r²SCAN+rVV10 gives RuO4 adsorbed on a full inhibitor layer of hexanethiol (bound by HexSH → C6H13S* + ½ H2; 6.1 per nm²) on bare Cu(111) (1.48 nm² cell) (remark: the adsorbed precursor has a lower state, perhaps behind a barrier) a shortest distance from the molecule's O to an inhibitor's H of 2.50 Å, a height of the precursor's Ru above the undisturbed layer's top heavy atom of 3.1 Å and a net Bader charge of the adsorbed molecule of -0.39 e. r²SCAN+rVV10 gives Mo(CO)6 adsorbed on a full inhibitor layer of trimethoxy(propyl)silane (bound by Si(nPr)(OMe)3 → SiC5H13O2* + CH2O* + ½ H2; 2.0 per nm²) on bare molybdenum(110) (simulation cell cross-section 1.54 nm²) a shortest distance from the molecule's O to an inhibitor's H of 2.38 Å, a height of the precursor's Mo above the undisturbed layer's top heavy atom of 1.8 Å and a net Bader charge of the adsorbed molecule of -0.04 e. r²SCAN+rVV10 gives Mo(CO)6 adsorbed on a full inhibitor layer of hexanethiol (bound by HexSH → C6H13S* + ½ H2; 6.1 per nm²) on bare tungsten(110) (simulation cell cross-section 1.48 nm²) a shortest distance from the molecule's O to an inhibitor's H of 2.71 Å, a height of the precursor's Mo above the undisturbed layer's top heavy atom of 4.2 Å and a net Bader charge of the adsorbed molecule of -0.10 e.